DFT results

USbSe (space group P4/nmm) by r2SCAN+rVV10 → mean ε2 over 800–2500 nm (interband only, no Drude term) 19
Pb₂NiPuO₈ (space group Cmmm) by r2SCAN+U → ΔE_hull 111 meV per atom, crystallographic density Dx 8.68 g/cc
CrFeGe (space group P-3m1) by r2SCAN+SOC → MCA constant 0.82 MJ/m³, magnetic anisotropy energy (MAE) 0.099 meV per magnetic atom, μ₀H_K 6.7 T, hardness parameter κ 3.30, theoretical maximum energy product 19 kJ/m³, spin contribution to the magnetization 0.31 T
TaPt₅Cu₂ (space group I4/mmm) by DFT-r2SCAN → shear modulus μ 89.3 GPa, Young's modulus (Y) 238 GPa, Poisson's coefficient ν 0.33, crystallographic density Dx 18.3 g/cc, modulus of hydrostatic compression 239 GPa, universal anisotropy factor AU 0.86
Ca₂Pd₁₂P₇ (space group P3̄) by DFT-r2SCAN → Vzz(Ca) -0.44 ×10²¹ V/m², EFG asymmetry (Ca) 0.00, absolute value of eQV_zz/h at the calcium nucleus 0.432 MHz, highest NQR transition frequency for Ca 0.092 MHz
Ba3MgSn2 (space group Ibam) by r2SCAN+SOC → r2SCAN gap with SOC 0.39 eV
NH₄N₂SO₂F₅ (space group P2₁/m) by r2SCAN+rVV10 → splitting of the top two valence bands 0.00 eV
SrLaZn4 (space group Pmmm) by DFT-r2SCAN → volume 24 Å^3/atom
MnPt2Zn8 (space group Immm) by DFT-r2SCAN → ρλ figure of merit along the worst transport axis 29.4 ×10⁻¹⁶ Ω m²
Y₄HfPd₁₅ (space group P4/mmm) by DFT-r2SCAN → Vzz(Hf) -2.05 ×10²¹ V/m², EFG asymmetry (Hf) 0.00, absolute value of eQV_zz/h at the hafnium nucleus 167 MHz, highest NQR transition frequency for Hf 35.8 MHz
BaMg₂Cu (space group Cmcm) by DFT-r2SCAN → compression modulus 27 GPa
AlSbO₃ (space group R3̄) by r2SCAN+rVV10 shifted to the HSE06 gap → lowest photon energy with direct absorption coefficient α_dir ≥ 1 μm⁻¹ 4.73 eV, theoretical excess of the optical onset over the energy gap 0.91 eV, lowest photon energy with direct absorption coefficient α_dir ≥ 10 μm⁻¹ 4.77 eV, 589 nm absorption coefficient due to k-conserving transitions 0.00 per μm, ideal solar cell efficiency η (thickness L = 0.5 μm, direct absorption) 0.0 %
EuIr₂Si₂ (space group I4/mmm) by DFT-r2SCAN → avg. Bader charge (Eu) 1.42 e, avg. Bader charge (Ir) -1.50 e, avg. Bader charge (Si) 0.79 e
Ca₅As₄ (space group Cmce) by r2SCAN+SOC → magnitude of the valence-band spin splitting 0.00 meV, valence-band spin-splitting strength αv 0.00 eV Å, SOC-induced conduction-band spin splitting 0.00 meV, SOC-induced spin-splitting parameter α (conduction band) 0.00 eV Å
FrCmSe₂ (space group R3̄m) by r2SCAN+rVV10 shifted to the HSE06 gap → refractive index in the long-wavelength limit 2.36, optical permittivity ε_opt 5.58, refractive index at 589 nm 2.54, birefringence Δn at long wavelengths 0.094, Δn(589 nm) 0.148, lowest photon energy with direct absorption coefficient α_dir ≥ 1 μm⁻¹ 2.74 eV
Ba₃Al₂Si₂ (space group Immm) by DFT-r2SCAN → shear modulus μ 23.0 GPa, Young's modulus (Y) 57.3 GPa, Poisson's coefficient ν 0.24, crystallographic density Dx 3.91 g/cc, modulus of hydrostatic compression 37.0 GPa, universal anisotropy factor AU 0.78